When the third intermediate in the aqueous oxidation of the Ga-As bond of Ga(OH)2(H2O)-AsH2 (a cluster model of GaAs) by HO2⁻ (3 further explicit waters, etchant at 1 mol/L, multistep oxidation; at this point: with the bond whole and a new group other than water on the metal after the oxidant has split) is calculated with B3LYP-D4/C-PCM, the d(Ga–As) for the bond to the leaving group is 2.526 Å.